DFT results

formula & symmetry & method & result \\
\hline
Gd$_2$O$_4$SiTe & #57 & r²SCAN & Néel temperature T$_N$ 5.3 K; mean-field critical temperature 8.7 K; paramagnetic Curie temperature θ$_p$ -9.5 K \\
CuNiO$_8$S$_2$ & #14 & r2SCAN+U & Néel temperature T$_N$ 32 K; mean-field critical temperature 41 K; paramagnetic Curie temperature θ$_p$ -35 K; total magnon bandwidth W$_{mag}$ 23 meV; maximum magnon velocity 7.1 km s⁻¹; lowest magnon velocity 4.0 km s⁻¹ \\
Cl$_6$OsRb$_2$ & #139 & r2SCAN+rVV10 & Néel temperature T$_N$ 63 K; mean-field critical temperature 82 K; paramagnetic Curie temperature θ$_p$ -82 K; total magnon bandwidth W$_{mag}$ 21 meV; maximum magnon velocity 15 km s⁻¹; lowest magnon velocity 11 km s⁻¹ \\
CrInO$_6$W & #163 & r2SCAN+U & Néel temperature T$_N$ 9.5 K; mean-field critical temperature 13 K; paramagnetic Curie temperature θ$_p$ 8.3 K; total magnon bandwidth W$_{mag}$ 3.1 meV; maximum magnon velocity 0.48 km s⁻¹; lowest magnon velocity 0.28 km s⁻¹ \\